Q: What does a collision-limit estimate on r2SCAN-D4//PBE0-D3(BJ) give for the gas-phase reaction Si(CH2SiMe3)(OMe)3 → Si(OMe)3 + CH2SiMe3 (remark: not checked against measurements)?
A: The upper-limit estimate of log10(k_∞ / s⁻¹) at T = 200 °C is -21.0, the upper-limit estimate of log10(k_∞ / s⁻¹) at T = 300 °C is -13.7 and the upper-limit estimate of log10(k_∞ / s⁻¹) at T = 400 °C is -8.6.

Q: What does a collision-limit estimate on ωB97M-V//PBE0-D3(BJ) give for the gas-phase reaction AsMe2(OSiMe3) → AsMe2 + OSiMe3 (remark: not checked against measurements)?
A: The upper-limit estimate of log10(k_∞ / s⁻¹) at T = 200 °C is -20.9, the upper-limit estimate of log10(k_∞ / s⁻¹) at T = 300 °C is -13.9 and the upper-limit estimate of log10(k_∞ / s⁻¹) at T = 400 °C is -9.0.

Task: estimate the a collision-limit estimate on r2SCAN-D4//PBE0-D3(BJ) result for the gas-phase reaction [FeCl2]2 → 2 FeCl2 (remark: not checked against measurements; a ground state's spin is unsure).
Answer: upper-limit estimate of log10(k_∞ / s⁻¹) at T = 200 °C 1.0, upper-limit estimate of log10(k_∞ / s⁻¹) at T = 300 °C 4.0 and upper-limit estimate of log10(k_∞ / s⁻¹) at T = 400 °C 6.2

Task: estimate the a collision-limit estimate on r2SCAN-D4//PBE0-D3(BJ) result for the gas-phase reaction Ni(CO)3(PH3) → Ni(CO)2(PH3) + CO (remark: not checked against measurements).
Answer: upper-limit estimate of log10(k_∞ / s⁻¹) at T = 200 °C 2.2, upper-limit estimate of log10(k_∞ / s⁻¹) at T = 300 °C 5.0 and upper-limit estimate of log10(k_∞ / s⁻¹) at T = 400 °C 7.0

Q: What does a collision-limit estimate on ωB97M(2)//PBE0-D3(BJ) give for the gas-phase reaction Ga(NH2)2(NMe2) → Ga(NH2)2 + NMe2 (remark: not checked against measurements)?
A: The upper-limit estimate of log10(k_∞ / s⁻¹) at T = 200 °C is -16.3, the upper-limit estimate of log10(k_∞ / s⁻¹) at T = 300 °C is -10.1 and the upper-limit estimate of log10(k_∞ / s⁻¹) at T = 400 °C is -5.8.

Task: estimate the a collision-limit estimate on PBE0-D3(BJ) result for the gas-phase reaction BiF3 → BiF2 + F (remark: not checked against measurements).
Answer: upper-limit estimate of log10(k_∞ / s⁻¹) at T = 200 °C -29.1, upper-limit estimate of log10(k_∞ / s⁻¹) at T = 300 °C -21.0 and upper-limit estimate of log10(k_∞ / s⁻¹) at T = 400 °C -15.4

Q: What does a collision-limit estimate on ωB97M-V//PBE0-D3(BJ) give for the gas-phase reaction SiCl2(C2H4) → SiCl2 + C2H4 (remark: not checked against measurements)?
A: The upper-limit estimate of log10(k_∞ / s⁻¹) at T = 200 °C is 8.6, the upper-limit estimate of log10(k_∞ / s⁻¹) at T = 300 °C is 10.3 and the upper-limit estimate of log10(k_∞ / s⁻¹) at T = 400 °C is 11.4.

Q: What does a collision-limit estimate on CCSD(T)//PBE0-D3(BJ) give for the gas-phase reaction SnH2(AsH3) → SnH2 + AsH3 (remark: not checked against measurements)?
A: The upper-limit estimate of log10(k_∞ / s⁻¹) at T = 200 °C is 10.9, the upper-limit estimate of log10(k_∞ / s⁻¹) at T = 300 °C is 11.7 and the upper-limit estimate of log10(k_∞ / s⁻¹) at T = 400 °C is 12.3.

Q: What does a collision-limit estimate on CCSD(T)//PBE0-D3(BJ) give for the gas-phase reaction Ti(OMe)3(OtBu) → Ti(OMe)2(OtBu) + OMe (remark: not checked against measurements)?
A: The upper-limit estimate of log10(k_∞ / s⁻¹) at T = 200 °C is -24.5, the upper-limit estimate of log10(k_∞ / s⁻¹) at T = 300 °C is -16.7 and the upper-limit estimate of log10(k_∞ / s⁻¹) at T = 400 °C is -11.3.

Task: estimate the a collision-limit estimate on r2SCAN-D4//PBE0-D3(BJ) result for the gas-phase reaction ZnMe(dmp) → ZnMe + dmp (dmp: 3-dimethylaminopropyl) (remark: not checked against measurements).
Answer: upper-limit estimate of log10(k_∞ / s⁻¹) at T = 200 °C -13.8, upper-limit estimate of log10(k_∞ / s⁻¹) at T = 300 °C -8.0 and upper-limit estimate of log10(k_∞ / s⁻¹) at T = 400 °C -3.9

Q: What does a collision-limit estimate on PBE0-D3(BJ) give for the gas-phase reaction WI6 → WI5 + I (remark: not checked against measurements)?
A: The upper-limit estimate of log10(k_∞ / s⁻¹) at T = 200 °C is 11.0, the upper-limit estimate of log10(k_∞ / s⁻¹) at T = 300 °C is 12.3 and the upper-limit estimate of log10(k_∞ / s⁻¹) at T = 400 °C is 13.1.

Q: What does a collision-limit estimate on ωB97M-V//PBE0-D3(BJ) give for the gas-phase reaction SbH3 → SbH2 + H (remark: not checked against measurements)?
A: The upper-limit estimate of log10(k_∞ / s⁻¹) at T = 200 °C is -13.6, the upper-limit estimate of log10(k_∞ / s⁻¹) at T = 300 °C is -8.3 and the upper-limit estimate of log10(k_∞ / s⁻¹) at T = 400 °C is -4.6.

Task: estimate the a collision-limit estimate on ωB97M-V//PBE0-D3(BJ) result for the gas-phase reaction AuMe(CNMe) → AuMe + CNMe (CNMe: methyl isocyanide) (remark: not checked against measurements).
Answer: upper-limit estimate of log10(k_∞ / s⁻¹) at T = 200 °C -1.1, upper-limit estimate of log10(k_∞ / s⁻¹) at T = 300 °C 2.2 and upper-limit estimate of log10(k_∞ / s⁻¹) at T = 400 °C 4.4

Q: What does a collision-limit estimate on r2SCAN-D4//PBE0-D3(BJ) give for the gas-phase reaction Fe(CO)4(py) → Fe(CO)4 + pyridine (py: pyridine) (remark: not checked against measurements; a ground state's spin is unsure)?
A: The upper-limit estimate of log10(k_∞ / s⁻¹) at T = 200 °C is 5.7, the upper-limit estimate of log10(k_∞ / s⁻¹) at T = 300 °C is 8.1 and the upper-limit estimate of log10(k_∞ / s⁻¹) at T = 400 °C is 9.9.

Q: What does a collision-limit estimate on ωB97M(2)//PBE0-D3(BJ) give for the gas-phase reaction Ti(C5Me5)(OMe)3 → Ti(OMe)3 + C5Me5 (remark: not checked against measurements)?
A: The upper-limit estimate of log10(k_∞ / s⁻¹) at T = 200 °C is -10.6, the upper-limit estimate of log10(k_∞ / s⁻¹) at T = 300 °C is -4.7 and the upper-limit estimate of log10(k_∞ / s⁻¹) at T = 400 °C is -0.6.

Q: What does a collision-limit estimate on ωB97M-V//PBE0-D3(BJ) give for the gas-phase reaction B(SiH3)Cl2 → B(SiH3)Cl + Cl (remark: not checked against measurements)?
A: The upper-limit estimate of log10(k_∞ / s⁻¹) at T = 200 °C is -38.5, the upper-limit estimate of log10(k_∞ / s⁻¹) at T = 300 °C is -28.9 and the upper-limit estimate of log10(k_∞ / s⁻¹) at T = 400 °C is -22.1.

Q: What does a collision-limit estimate on PBE0-D3(BJ) give for the gas-phase reaction SiCl3(NHEt) → SiCl3 + NHEt (remark: not checked against measurements)?
A: The upper-limit estimate of log10(k_∞ / s⁻¹) at T = 200 °C is -26.4, the upper-limit estimate of log10(k_∞ / s⁻¹) at T = 300 °C is -18.5 and the upper-limit estimate of log10(k_∞ / s⁻¹) at T = 400 °C is -12.8.

Q: What does a collision-limit estimate on PBE0-D3(BJ) give for the gas-phase reaction HfCl3(OSiH3) → HfCl3 + OSiH3 (remark: not checked against measurements)?
A: The upper-limit estimate of log10(k_∞ / s⁻¹) at T = 200 °C is -43.5, the upper-limit estimate of log10(k_∞ / s⁻¹) at T = 300 °C is -32.7 and the upper-limit estimate of log10(k_∞ / s⁻¹) at T = 400 °C is -25.0.

Q: What does a collision-limit estimate on r2SCAN-D4//PBE0-D3(BJ) give for the gas-phase reaction GeH3(CF3) → GeH2(CF3) + H (remark: not checked against measurements)?
A: The upper-limit estimate of log10(k_∞ / s⁻¹) at T = 200 °C is -20.9, the upper-limit estimate of log10(k_∞ / s⁻¹) at T = 300 °C is -14.2 and the upper-limit estimate of log10(k_∞ / s⁻¹) at T = 400 °C is -9.5.

Q: What does a collision-limit estimate on PBE0-D3(BJ) give for the gas-phase reaction HfI(NMe2)3 → Hf(NMe2)3 + I (remark: not checked against measurements)?
A: The upper-limit estimate of log10(k_∞ / s⁻¹) at T = 200 °C is -27.0, the upper-limit estimate of log10(k_∞ / s⁻¹) at T = 300 °C is -19.3 and the upper-limit estimate of log10(k_∞ / s⁻¹) at T = 400 °C is -13.9.

Q: What does a collision-limit estimate on CCSD(T)//PBE0-D3(BJ) give for the gas-phase reaction CuCl(CNMe) → CuCl + CNMe (CNMe: methyl isocyanide) (remark: not checked against measurements)?
A: The upper-limit estimate of log10(k_∞ / s⁻¹) at T = 200 °C is -7.8, the upper-limit estimate of log10(k_∞ / s⁻¹) at T = 300 °C is -3.4 and the upper-limit estimate of log10(k_∞ / s⁻¹) at T = 400 °C is -0.3.

Task: estimate the a collision-limit estimate on r2SCAN-D4//PBE0-D3(BJ) result for the gas-phase reaction AlMe2(CH2Ph) → AlMe2 + CH2Ph (remark: not checked against measurements).
Answer: upper-limit estimate of log10(k_∞ / s⁻¹) at T = 200 °C -10.7, upper-limit estimate of log10(k_∞ / s⁻¹) at T = 300 °C -5.5 and upper-limit estimate of log10(k_∞ / s⁻¹) at T = 400 °C -1.8

Task: estimate the a collision-limit estimate on ωB97M-V//PBE0-D3(BJ) result for the gas-phase reaction YBr3 → YBr2 + Br (remark: not checked against measurements).
Answer: upper-limit estimate of log10(k_∞ / s⁻¹) at T = 200 °C -32.3, upper-limit estimate of log10(k_∞ / s⁻¹) at T = 300 °C -23.7 and upper-limit estimate of log10(k_∞ / s⁻¹) at T = 400 °C -17.6

Task: estimate the a collision-limit estimate on r2SCAN-D4//PBE0-D3(BJ) result for the gas-phase reaction Sr(iPr-amd)2 → Sr(iPr-amd) + iPr-amd (iPr-amd: N,N'-diisopropylacetamidinato) (remark: not checked against measurements).
Answer: upper-limit estimate of log10(k_∞ / s⁻¹) at T = 200 °C -21.0, upper-limit estimate of log10(k_∞ / s⁻¹) at T = 300 °C -13.7 and upper-limit estimate of log10(k_∞ / s⁻¹) at T = 400 °C -8.5

Q: What does a collision-limit estimate on ωB97M-V//PBE0-D3(BJ) give for the gas-phase reaction TeMe(NMe2) → TeMe + NMe2 (remark: not checked against measurements; spin-orbit coupling is treated only roughly)?
A: The upper-limit estimate of log10(k_∞ / s⁻¹) at T = 200 °C is 0.6, the upper-limit estimate of log10(k_∞ / s⁻¹) at T = 300 °C is 3.8 and the upper-limit estimate of log10(k_∞ / s⁻¹) at T = 400 °C is 6.0.

Q: What does a collision-limit estimate on ωB97M-V//PBE0-D3(BJ) give for the gas-phase reaction Mn(iPr-amd)2 → Mn(iPr-amd) + iPr-amd (iPr-amd: N,N'-diisopropylacetamidinato) (remark: not checked against measurements)?
A: The upper-limit estimate of log10(k_∞ / s⁻¹) at T = 200 °C is -24.2, the upper-limit estimate of log10(k_∞ / s⁻¹) at T = 300 °C is -16.3 and the upper-limit estimate of log10(k_∞ / s⁻¹) at T = 400 °C is -10.8.

Task: estimate the a collision-limit estimate on CCSD(T)//PBE0-D3(BJ) result for the gas-phase reaction GaEt3(py) → GaEt3 + pyridine (py: pyridine) (remark: not checked against measurements).
Answer: upper-limit estimate of log10(k_∞ / s⁻¹) at T = 200 °C 9.0, upper-limit estimate of log10(k_∞ / s⁻¹) at T = 300 °C 10.7 and upper-limit estimate of log10(k_∞ / s⁻¹) at T = 400 °C 11.8

Q: What does a collision-limit estimate on ωB97M(2)//PBE0-D3(BJ) give for the gas-phase reaction InCl2(acac) → InCl2 + acac (acac: acetylacetonato) (remark: not checked against measurements)?
A: The upper-limit estimate of log10(k_∞ / s⁻¹) at T = 200 °C is -20.4, the upper-limit estimate of log10(k_∞ / s⁻¹) at T = 300 °C is -13.2 and the upper-limit estimate of log10(k_∞ / s⁻¹) at T = 400 °C is -8.2.

Q: What does a collision-limit estimate on r2SCAN-D4//PBE0-D3(BJ) give for the gas-phase reaction ZrCl3Br → ZrCl3 + Br (remark: not checked against measurements)?
A: The upper-limit estimate of log10(k_∞ / s⁻¹) at T = 200 °C is -29.1, the upper-limit estimate of log10(k_∞ / s⁻¹) at T = 300 °C is -21.1 and the upper-limit estimate of log10(k_∞ / s⁻¹) at T = 400 °C is -15.6.

Q: What does a collision-limit estimate on ωB97M(2)//PBE0-D3(BJ) give for the gas-phase reaction [ZnH2]2 → 2 ZnH2 (remark: not checked against measurements)?
A: The upper-limit estimate of log10(k_∞ / s⁻¹) at T = 200 °C is 9.6, the upper-limit estimate of log10(k_∞ / s⁻¹) at T = 300 °C is 10.6 and the upper-limit estimate of log10(k_∞ / s⁻¹) at T = 400 °C is 11.3.

Task: estimate the a collision-limit estimate on ωB97M-V//PBE0-D3(BJ) result for the gas-phase reaction Rh(EtCp)(chd) → Rh(chd) + EtCp (chd: 1,3-cyclohexadiene) (remark: not checked against measurements; unsure, as CCSD(T) disagrees; a structure keeps a stray imaginary mode).
Answer: upper-limit estimate of log10(k_∞ / s⁻¹) at T = 200 °C -26.2, upper-limit estimate of log10(k_∞ / s⁻¹) at T = 300 °C -17.9 and upper-limit estimate of log10(k_∞ / s⁻¹) at T = 400 °C -12.1

Task: estimate the a collision-limit estimate on r2SCAN-D4//PBE0-D3(BJ) result for the gas-phase reaction Ti(OMe)3(OSiMe3) → Ti(OMe)3 + OSiMe3 (remark: not checked against measurements).
Answer: upper-limit estimate of log10(k_∞ / s⁻¹) at T = 200 °C -31.1, upper-limit estimate of log10(k_∞ / s⁻¹) at T = 300 °C -22.0 and upper-limit estimate of log10(k_∞ / s⁻¹) at T = 400 °C -15.5